Calculated properties

unsupported (101) nanosheet comprising 8 cationic layers of orthorhombic Pca21-ZrO2, polar axis along c, under +3% biaxial strain, clean surfaces by r2SCAN+rVV10 (remark: this method missed its lab check; it may have no barrier to the lower form; only metastable) → Δd_7,8/d_bulk (cation layers counted from the positive-polarization face) -9.8 %
WF6/Pd(111), clean surface, molecular adsorption, coverage 0.95 nm⁻² by rev-vdW-DF2 (remark: the same calculation in r2SCAN+rVV10 missed its lab check) → adsorption energy E_ads (negative = exothermic) -0.33 eV
O vacancy holding two H in amorphous In-Ga-Zn oxide (In:Ga:Zn = 2:3:1) by DD-PBE0 (remark: a learned potential made the glass; not checked against measurements) → transition energy E(+2/0), standard deviation over sites 0.17 eV, standard deviation of the (+2/0) charge transition level over sites, after any downhill hop in each charge state 0.20 eV
CH3I on Si-terminated RhSi(011) in the MnP structure, indexed with b < a < c by RPBE//rev-vdW-DF2 (remark: the same calculation in rev-vdW-DF2 missed its lab check) → E_ads (negative if bound) -0.02 eV, formation energy (gas-phase references: CH4, HI, H2) 0.71 eV
NaCl-type MgO–CaO superlattice with (001) orientation, P4/mmm phase, stress-free 3/1 cation-layer sequence, a ≤ b along the pseudocubic axes by DFT (LDA) (remark: the same calculation in r2SCAN+rVV10 missed its lab check) → soft-mode frequency (E ∥ a) 261 cm^-1, ω_soft (E ∥ b) 261 cm^-1, soft-mode wavenumber along c 206 cm^-1, Δε_soft/ε_ion along a 0.90, soft-mode share of the b-axis lattice permittivity 0.90, relative contribution of the soft mode to the lattice dielectric constant along c 0.60
the gas-phase dissociative ionization e⁻ + NbCl4(SMe) → NbCl3(SMe)⁺ + Cl + 2 e⁻ by PBE0-D3(BJ)//ωB97X-D3(BJ) (remark: not checked against measurements) → thermodynamic threshold energy at 0 K 10.40 eV
ruthenium in P6_3/mmc, P on Ru's site at the I1 stacking fault on (0001) by DFT-r2SCAN (remark: not checked against measurements) → segregation energy at the site closest to the fault plane (negative = bound) -0.263 eV
oxygen vacancy near the interface of (0001)-oriented GaN with Al2O3, depth 0.8 Å in a-Al2O3 from interface 1 with the Ga face (0001) of GaN by HISS (remark: one site in one model; a metastable level in HSE06; the same calculation in HSE06 missed its lab check) → +1/0 trap level above the GaN valence band edge 2.29 eV
C54 titanium disilicide, lattice parameters ordered a < b < c by RPBE + Boltzmann transport (remark: the same calculation in r2SCAN missed its lab check) → electron-phonon resistivity at 673 K along [100] 28.2 μΩ cm, electrical resistivity due to phonon scattering at 673 K, current along b 31.4 μΩ cm, ρc(673 K), phonon-limited 32.1 μΩ cm, average electrical resistivity over crystal directions at 673 K, phonon scattering only 30.5 μΩ cm
ionizing collision of an electron with a free SiFI3 molecule producing SiI3 + F⁺ + 2e by r2SCAN-D4//ωB97X-D3(BJ) (remark: not checked against measurements) → thermodynamic threshold energy at 0 K 23.50 eV
two-atom system of uncharged As and Sn in free space, lowest-energy state found, with respect to the isolated atoms by scalar-relativistic LDA (remark: not checked against measurements) → energy relative to the separated atoms at R = 0.7 Å 792.8 eV, energy relative to the separated atoms at R = 0.8 Å 484.2 eV, energy relative to the separated atoms at R = 0.9 Å 294.1 eV, energy relative to the separated atoms at R = 1 Å 179.9 eV, energy relative to the separated atoms at R = 1.1 Å 112.0 eV, energy relative to the separated atoms at R = 1.2 Å 70.75 eV
monoclinic hafnia in P2_1/c, substitutional Fe impurity at the Hf site (Fe_Hf), total spin moment of 5 μB in the -1 charge state and 4 μB in the -2 charge state by HISS (remark: such values missed their lab check) → vertical luminescence energy for conduction-band electron capture, initial defect charge -1 1.69 eV, E_opt (vertical), electron photoionization to the conduction band from charge -2 3.78 eV
180° polarization domain wall on (10-10) in wurtzite-structure ZnO, m-plane IDB*, -3% basal-plane biaxial strain by r2SCAN+rVV10 (remark: not checked against measurements) → domain-wall energy 224.9 mJ/m², domain-wall motion barrier per unit wall area 360.9 mJ/m², critical electric field for barrier-free rigid-wall translation at 0 K 25 MV/cm, polarization difference across the domain wall 198.0 μC/cm²
AlN(0001) with 0.75 ML NH2 + 0.25 ML NH3 on the surface Al atoms, reaction N-H* + MoOCl4 → N-MoCl4(OH)*, in-plane cell area 1.00 nm² by optB88-vdW//r2SCAN+rVV10 (remark: r2SCAN+rVV10 missed its lab check on barriers; other bonds change too; the polar slab has an unscreened field) → transition-state energy referenced to the reactants at infinite separation 0.28 eV
tungsten in Im-3m, interstitial C atom (C_i) by r2SCAN + defect scattering theory (remark: spin-orbit coupling would change it) → residual resistivity per atomic percent in the dilute limit 7.76 μΩ cm per at.%
amorphous Al2O3 with 7.2 F per nm², reaction F* + SiMe3(NMe2) → NMe2* + SiMe3F (SiMe3(NMe2) = (dimethylamino)trimethylsilane), 1.11 nm² cell by r2SCAN+rVV10 (remark: one patch of a glass that a learned potential made; other bonds change too; the slab has a lower form) → Bader atomic charge of the Al atom taking part in the reaction, at the transition state 2.59 e, Bader atomic charge of the F atom taking part in the reaction, at the transition state -0.92 e, Bader atomic charge of the Si atom taking part in the reaction, at the transition state 2.94 e, Bader atomic charge of the N atom taking part in the reaction, at the transition state -1.42 e
diamond cubic Si in Fd-3m, In on Si's site next to interstitial Fe, charge +1, spin 2, about Cs symmetry, nucleus: Si with 4 Si at 2.36 Å, 5.93 Å from the atom with the most spin, mean of 2 alike by PBEsol on HSE06 geometries (remark: another electronic state than HSE06's; not a gapped ground state in this method; the isotropic part lacks core polarization) → ²⁹Si isotropic hyperfine coupling constant -4.02 MHz, ²⁹Si anisotropic hyperfine parameter b (with A∥ = a + 2b) -0.69 MHz
t-HfO2 (space group P42/nmc) co-doped with 12.5% Y and 6.25% Ti on cation sites plus 3.12% compensating V_O per O site, zero stress, one Hf26Y4Ti2O62 special quasirandom structure (SQS) by DFT-r2SCAN (remark: the same calculation in r2SCAN+rVV10 missed its lab check; the tetragonal cell is distorted, and is tetragonal only on average) → tr(ε^S)/3 (static, relative) 30.0, smallest principal value of εr^S (static) 26.5, intermediate principal value of the clamped static dielectric tensor 28.8, largest principal static relative permittivity ε^S 34.7
Pbcn-phase Hf0.5Zr0.5O2 with Lu and Ta substituting 12.5% and 12.5% of the cations, respectively, zero stress, one Hf12Zr12Lu4Ta4O64 special quasirandom structure (SQS) by r2SCAN+rVV10 (remark: not checked against measurements) → minimum pseudocubic lattice parameter 4.944 Å, bpc (apc ≤ bpc ≤ cpc) 5.214 Å, longest pseudocubic axis 5.709 Å
MgO in Fm-3m, recoiling O atom, bonded to 6 Mg, 184-atom cell at 0 K, kicked along [-0.73 -0.14 -1], 37° from pointing at a bonded neighbour, on a line that passes 0.6 Å from the O atom 2.9 Å ahead, one trajectory after a recoil of 27.1 eV by r2SCAN molecular dynamics → residual Mg vacancy count 0.00, residual O vacancy count 1, number of displaced atoms remaining (interstitial, off-site or antisite) 2, number of atoms relocated to another lattice site of their own species 0.00, final distance of the primary recoil atom from its original lattice site 3.0 Å
pristine rutile TiO2(110) after adsorption of 1.7 HBr/nm², removal of one surface atom as H2O(g), 1.15 nm² slab cell by RPBE//r2SCAN+rVV10 (remark: not checked against measurements; an upper bound; sensitive to the slab's thickness) → energy required for removal at the least strongly held site found, any ligands being taken from the surface 2.21 eV
reaction Al(hfac)Cl* → Al(hfac)* + Cl* on Al-terminated θ-CuAl2(001), hfac: hexafluoroacetylacetonate by harmonic transition-state theory on optB88-vdW//rev-vdW-DF2 (remark: the same calculation in rev-vdW-DF2 missed its lab check on barriers) → log10(kf/s⁻¹) at 200 °C 4.8, log10(kf/s⁻¹) at 300 °C 6.2, log10(kf/s⁻¹) at 400 °C 7.2, log10 of the reverse rate constant in s⁻¹ at 300 °C, per site at unit coverages 12.1
non-crystalline SiO2 bearing 4.1 surface OH groups per nm², reaction O-H* + SiH2Me2 → O-SiHMe2* + H2 (first ligand exchange), A_cell = 1.45 nm² by r2SCAN+rVV10 (remark: one patch of a glass that a learned potential made) → lower limit on νi of the TS imaginary mode 695 cm^-1
extra O atom on the surface of free-standing pentagonal monolayer PdSe2 by rev-vdW-DF2 (remark: not checked against measurements) → formation energy for charge state q = 0, with O2 gas as the source -0.44 eV